ordered ZnS0.25Te0.75 (space group P3m1, No. 156) by DFT-HSE06 => m_e* 0.17 m_e
Br6 Pb1 Sn1 Tl2 (space group R3, No. 146) by DFT-r2SCAN => m_e* 0.64 m_e
Al2 Cu2 S3 Te1 (space group C2, No. 5) by mBJ => m_e* 0.32 m_e
TiAuAl (space group F-43m) by DFT-r2SCAN => m_e* 0.74 m_e
Mg2 N3 Ta1 (space group C2/c, No. 15) by DFT-PBEsol => m_e* 0.58 m_e
Al1 Ga2 N4 Sc1 (space group I-4, No. 82) by GAM => m_e* 0.47 m_e
Cs1 Ga1 H1 P1 (space group P3m1, No. 156) by rMS-RPBEl => m_e* 0.14 m_e
Cl6 Cs2 Ge1 Zn1 (space group Fm-3m, No. 225) by DFT (LDA) => m_e* 0.29 m_e
CsLiCdO2 (space group C2/m) by DFT-r2SCAN => m_e* 0.36 m_e
Ag1 Cu1 Fr2 O1 S3 (space group Cm, No. 8) by DFT-r2SCAN => m_e* 0.62 m_e
Ba3SrGe2Te8 (space group Pm) by r²SCAN+D3(BJ)-ATM => m_e* 0.52 m_e
Be5 Ca1 P4 (space group P-3m1, No. 164) by DFT-HSE06 => m_e* 0.49 m_e